DFT results

At the DFT-LDA level, TiSi2-type Al2Ru ((100) in-plane biaxial strain of +0.5%) shows an energy relative to the unstrained cell of 0.824 meV/atom and a mean in-plane stress, positive in tension of 2.030 GPa.

At the DFT (PBEsol) level, KHS (P21/m, #11) ((001) in-plane biaxial strain of +1.2%) shows an energy relative to the unstrained cell of 0.757 meV/atom and a mean in-plane stress, positive in tension of 0.435 GPa.

At the r2SCAN+rVV10 level, cubic spinel In2CdO4 ((111) in-plane biaxial strain of -1.2%) shows an energy relative to the unstrained cell of 3.071 meV/atom and a mean in-plane stress, positive in tension of -3.002 GPa.

At the DFT-LDA level, Ti3HfSi2C6 (P3m1, #156) ((0001) in-plane biaxial strain of -0.75%) shows an energy relative to the unstrained cell of 1.534 meV/atom and a mean in-plane stress, positive in tension of -2.585 GPa.